Ge2Se (space group Cmcm), at 2 GPa by HISS (remark: doubtful) => calculated band gap 0.2 eV
ScCo2In (space group Cmmm) by PBEsol => calculated band gap 0.0 eV
trigonal ordered InSn0.5Ge0.5Te3 (space group P31m) by TPSS => calculated band gap 0.4 eV
Si2SeS3 (space group P-3m1) by HSE06+D3 => calculated band gap 1.8 eV